Calculations on LaTa4O12 (Im-3m) with DFT (r2SCAN) yield a ρ_calc of 7.16 g/cc, a decomposition energy (negative if stable) of 104 meV/atom, an E_coh per atom of 7.18 eV/atom and a density of states at the Fermi level of 0.20 per eV per atom. With r2SCAN+U fit to orders, we obtain for Cu3GeSi2O9 (Pmma) (transition: Néel) a T_N^MF (total-energy mapping) of 47 K, a Weiss constant from a fit to ordered spin states of -28 K, a magnon bandwidth from energy mapping of 27 meV and a magnon velocity from energy mapping of 6.0 km/s. Calculations on Y2CoVN4 (P2_1/c) (no spin) with DFT (r2SCAN) yield a calculated VBM–CBM gap of 0.1 eV. With r2SCAN+rVV10, we obtain for Y2Sc2ZrP3 (Pnma) a ρ_calc of 4.66 g/cc, a decomposition energy (negative if stable) of 83 meV/atom, an E_coh per atom of 5.54 eV/atom and a density of states at the Fermi level of 0.66 per eV per atom. Calculations on InSi3N5 (Cc) with DFT (r2SCAN) yield a V/N of 11 A^3/atom. With r2SCAN+rVV10, we obtain for Ti2V3P5 (Cmcm) a largest local moment of 1.18 μB, a net magnetization of 0.00 T and an unsigned degree of spin polarisation at E_F of 0.00 %. With DFT (r2SCAN), we obtain for the (10-12) surface of AlNb2N3 (P6_3/mmc) a surface energy γ of 3.0 J m⁻². With DFT (r2SCAN), we obtain for Cu2Fe3S3 (I-4m2) a V/N of 15 A^3/atom. With r2SCAN+rVV10, we obtain for B5AsN4 (P1) a V/N of 10 A^3/atom. With DFT (r2SCAN), we obtain for AlPS4 (aluminum thiophosphate) (I-4) a shear modulus of 18 GPa and an E-modulus of 44 GPa. Calculations on YGa4N5 (Pmn2_1) with DFT (r2SCAN) yield a ρ_calc of 6.01 g/cc, a decomposition energy (negative if stable) of 37 meV/atom and an E_coh per atom of 4.82 eV/atom. Calculations on Mg4CoFe10O20 (C2/c) with r2SCAN+U yield a largest local moment of 3.94 μB, a net magnetization of 0.09 T and an energy of the lowest non-ferromagnetic order relative to the ferromagnetic state of -211 meV per magnetic atom.